{"compound": "CaIn6Pd6", "space_group": "No. 12", "system": "neutral Ca on the In site (6-fold site), 26-atom supercell, elemental reference states", "method": "HSE06", "remark": "doubtful: it includes the strain energy of another functional's geometry", "defect formation energy [eV]": 0.3}
{"compound": "AlAs2In3Sb2", "space_group": "No. 1", "system": "neutral Sb vacancy (next to 1 Al and 3 In), 32-atom supercell, elemental reference states", "method": "GGA-PBEsol", "defect formation energy [eV]": 2.2}
{"compound": "In2Mg6Zn", "space_group": "No. 189", "system": "neutral Mg vacancy (12-fold site), 27-atom supercell, elemental reference states", "method": "r²SCAN", "defect formation energy [eV]": 0.9}
{"compound": "Ga2AlP2As", "space_group": "P1", "system": "neutral P vacancy (site 4 of 4), 24-atom cell, from the pure elements", "method": "LDA", "defect formation energy [eV]": 3.2}
{"compound": "As5AuSr8", "space_group": "No. 82", "system": "neutral As self-interstitial, 28-atom supercell, elemental reference states", "method": "r²SCAN", "defect formation energy [eV]": 0.0}
{"compound": "AgLa2Sc", "space_group": "No. 99", "system": "neutral Ag on the Sc site, 32-atom supercell, elemental reference states", "method": "GGA-PBEsol", "defect formation energy [eV]": 0.3}
{"compound": "Co2PdSc3", "space_group": "No. 123", "system": "neutral Co on the Pd site, 24-atom supercell, elemental reference states", "method": "GGA-PBEsol", "defect formation energy [eV]": 1.3}
{"compound": "BaPtZn", "space_group": "No. 194", "system": "neutral Pt vacancy, 24-atom supercell, elemental reference states", "method": "rev-vdW-DF2", "remark": "doubtful: it includes the strain energy of another functional's geometry", "defect formation energy [eV]": 1.9}
{"compound": "AsAuSe2Y4", "space_group": "No. 10", "system": "neutral Y vacancy (next to 2 As, 1 Au and 3 Se), 32-atom supercell, elemental reference states", "method": "PET-OMat-S (machine-learned potential)", "defect formation energy [eV]": 2.6}
{"compound": "Br5In2K3", "space_group": "No. 139", "system": "neutral K vacancy (site 1 of 2), 30-atom supercell, elemental reference states", "method": "PET-OMat-S (machine-learned potential)", "defect formation energy [eV]": 2.8}
{"compound": "BaO3Sn2", "space_group": "No. 29", "system": "neutral Sn vacancy (site 2 of 2), 24-atom supercell, elemental reference states", "method": "TM", "remark": "doubtful: it includes the strain energy of another functional's geometry", "defect formation energy [eV]": 2.5}
{"compound": "Cd3PbSe2Te2", "space_group": "No. 6", "system": "neutral Te vacancy (next to 4 Cd), 32-atom supercell, elemental reference states", "method": "r²SCAN", "defect formation energy [eV]": 3.0}